Simulation summary

Within r2SCAN+rVV10, Rb₃Na₃MgS₄ (#186) is found to have a total magnetic moment per atom of 0.00 μ_B/atom.
Within r2SCAN meta-GGA, NaCoAsO4 (R-3) is found to have a total magnetic moment per atom of 0.43 μ_B/atom.
NaCu6Sn2 (P4/mmm) was studied in r2SCAN meta-GGA, where its total magnetic moment per atom equals 0.00 μ_B/atom.
Cu₂MnFeS₄ (#121) was studied in r2SCAN meta-GGA (remark: the magnetic order is undecided), where its total magnetic moment per atom equals 0.08 μ_B/atom.
Within DFT (PBE), Mn₂Pd₄ZnGa (#65) is found to have a total magnetic moment per atom of 0.00 μ_B/atom.
Within r2SCAN meta-GGA, BaLa₂Cu₂O₆ (#139) is found to have a total magnetic moment per atom of 0.00 μ_B/atom.
PbAc₂MgO₆ (#14) was studied in r2SCAN meta-GGA, where its total magnetic moment per atom equals 0.00 μ_B/atom.
CdNi(CN)₂ (#8) was studied in r2SCAN+rVV10 (remark: the magnetic order is undecided), where its total magnetic moment per atom equals 0.05 μ_B/atom.